First-principles data

Within GGA-PBEsol, Ti4Ge2Ni5Si (C2) is found to have a density of states within about 0.4 eV of the Fermi level of 0.815 states/eV per atom. Within DFT-LDA, a sheet of SnGeTe3Se is found to have a density of states within about 0.4 eV of the Fermi level of 0.536 states/eV per atom. Within WC, hafnium-site scandium (Sc_Hf) in C15 HfMo2 (25% Sc) is found to have a density of states within about 0.4 eV of the Fermi level of 0.692 states/eV per atom. Within GGA-PBE, hcp Ag (P63/mmc) (under -0.75% of biaxial strain in the (0001) plane) is found to have a density of states within about 0.4 eV of the Fermi level of 0.283 states/eV per atom. Within DFT-LDA, As2 Hf1 Ni4 (No. 136) is found to have a density of states within about 0.4 eV of the Fermi level of 0.705 states/eV per atom. Within r2SCAN meta-GGA, aluminum-site niobium (Nb_Al) in CsCl-type AlRu (12.5% Nb) (remark: doubtful) is found to have a density of states within about 0.4 eV of the Fermi level of 0.578 states/eV per atom. Oxygen-site phosphorus (P_O) (3-fold site) in orthorhombic SrCuO2 (6.25% P) was studied in GGA-PBE, where its density of states within about 0.4 eV of the Fermi level equals 0.239 states/eV per atom. Chromium-site niobium (Nb_Cr) (site 3 of 3) in Al2 C2 Cr3 Ti1 (No. 156) (16.7% Nb) was studied in AM05, where its density of states within about 0.4 eV of the Fermi level equals 0.680 states/eV per atom. Within GGA-PBEsol, palladium-site platinum (Pt_Pd) in Cd3 Pd1 (No. 221) (1 in 8) is found to have a density of states within about 0.4 eV of the Fermi level of 0.325 states/eV per atom. Within GGA-PBE, the neutral niobium vacancy (V_Nb) in Nb1 S4 W1 (No. 187) (24-atom cell) is found to have a density of states within about 0.4 eV of the Fermi level of 0.282 states/eV per atom. Within optB88-vdW, As substituting for Ge (site 2 of 5) in SnGe (Imm2) (20% As) is found to have a density of states within about 0.4 eV of the Fermi level of 0.280 states/eV per atom. Within GGA-PBE, titanium-site niobium (Nb_Ti) in La1 Si2 Ti1 (No. 26) (12.5% Nb) is found to have a density of states within about 0.4 eV of the Fermi level of 0.777 states/eV per atom. Within GGA-PBEsol, the neutral tantalum vacancy (V_Ta) (3-fold site) in ordered Ta0.5Nb0.5N (No. 174) (36-atom cell) is found to have a density of states within about 0.4 eV of the Fermi level of 0.217 states/eV per atom. Co6 Si6 Ti1 (No. 191) was studied in DFT-LDA, where its density of states within about 0.4 eV of the Fermi level equals 0.663 states/eV per atom. Ge10 Si1 Sn1 (No. 6) was studied in r2SCAN meta-GGA, where its density of states within about 0.4 eV of the Fermi level equals 0.028 states/eV per atom. Germanium-site antimony (Sb_Ge) in C1 Ge1 Si6 (No. 146) (1 in 4) was studied in GGA-PBE (remark: doubtful), where its density of states within about 0.4 eV of the Fermi level equals 0.207 states/eV per atom.